DFT results

MnFe2CoNi2 [Pmmm]
functional: DFT (r2SCAN)
magnetization M: 2.11 Bohr magnetons per atom

HfRh4SiZn2 [P4/mmm, #123]
functional: hybrid DFT (HSE06)
compression modulus: 215 GPa

Nb2Ni2Zn3 [C2/m]
functional: DFT (PBEsol)
volume per atom: 13.8 A^3/atom

CFeSi [C2/m, #12]
functional: MACE-MPA-0 (machine-learned potential)
remark: not the ground state; doubtful: it relaxed to a cell whose proportions differ from the given one's by over 8%
heat of formation: 0.21 eV per atom

Ge2O8TiZr [I-4, #82], +1.2% isotropic strain within the (001) plane
functional: mBJ
m_h* (harmonic average over directions): 1.148 m_0

HgN3O6Tl [R3, #146]
functional: DFT (r2SCAN)
volume per atom: 14.7 A^3/atom

Al2CaTe4 [I422, #97]
functional: PET-OMAD-S (machine-learned potential)
compression modulus: 29 GPa

InSe, atomically thin sheet, uniaxial ε = -0.8% along the shortest lattice translation
functional: PBE0@PBE
theoretical band gap E_g: 2.92 eV